Computed values

H diffusion along the Σ11 (332)[1-10] symmetric tilt grain boundary in bcc Mo by RPBE (remark: the same calculation in r2SCAN missed its lab check) => solute segregation energy from the preferred site in bulk molybdenum (negative for binding) -0.77 eV